DFT results

We ran PET-OMat-S+D3(BJ) (machine-learned potential) on rhombohedral TlGa<sub>3</sub>Al<sub>3</sub>Sb<sub>7</sub> (space group R3m) and found that its mean atomic volume is 30 Å³/atom.
When tetragonal Ag<sub>6</sub>SnSO<sub>8</sub> (space group I4<sub>1</sub>/amd) (+1% biaxial strain in the (110) plane) is calculated with GAM, the mean atomic volume is 17 Å³/atom.
When monoclinic Rb<sub>3</sub>KCa<sub>2</sub>Pb<sub>2</sub> (space group Pm) (+0.5% biaxial strain in the (100) plane) is calculated with PET-MAD-S 1.6 (machine-learned potential), the mean atomic volume is 53 Å³/atom.
We ran r2SCAN meta-GGA on PbCdTe2 (space group C2/m) and found that its mean atomic volume is 31 Å³/atom.